DFT results

A two-dimensional crystal of Ge₈SeS₃Te₄ was studied in rMS-RPBEl (remark: doubtful: it includes the strain energy of another functional's geometry), where its alloy formation energy referenced to the corresponding Ge₂SeTe and Ge₂STe sheets equals 0.680 meV/atom.